Q: What does DFT-PBEsol give for Pd substituting for Cu in Cu2O [Pn-3m] (1 in 16)?
A: The lattice constant a is 4.241 Å, the mean distance from the doped site to its 2 nearest neighbours is 2.020 Å and the change in volume per atom is 1.036 %.